DFT results

Ag2MgS3SeSi (space group Cm, monoclinic) was studied in HSE, where its mean distance from the Mg site to its 4 nearest neighbours equals 2.518 Å. Within r²SCAN, Mg2P3SbSi2 (space group C2, monoclinic) is found to have a mean distance from the Mg site to its 4 nearest neighbours of 2.619 Å. Mg2PSb3Si2 (space group C2, monoclinic) was studied in HSE, where its mean distance from the Mg site to its 4 nearest neighbours equals 2.754 Å. Within r²SCAN, Cs2Mg2S4Sr (space group C2/m, monoclinic) is found to have a mean distance from the Mg site to its 4 nearest neighbours of 2.477 Å. Within r²SCAN, Sr2MgTeO6 (space group C2/m) is found to have a mean distance from the Mg site to its 4 nearest neighbours of 2.066 Å. Within HSE, MgSSe3Zn3 (space group Cm, monoclinic) is found to have a mean distance from the Mg site to its 4 nearest neighbours of 2.528 Å. Within r²SCAN, Ag2MgSnS3Se (space group Cm) is found to have a mean distance from the Mg site to its 4 nearest neighbours of 2.503 Å. Mg2Ge2P3Sb (space group C2) was studied in r²SCAN, where its mean distance from the Mg site to its 4 nearest neighbours equals 2.613 Å. HgMg2SeTe2 (space group Cm, monoclinic) was studied in HSE, where its mean distance from the Mg site to its 4 nearest neighbours equals 2.721 Å. Within r²SCAN, Mg2Zn2STe3 (space group Pm) is found to have a mean distance from the Mg site to its 4 nearest neighbours of 2.698 Å. Within r²SCAN, MgZn2STeSe (space group C2) is found to have a mean distance from the Mg site to its 4 nearest neighbours of 2.559 Å.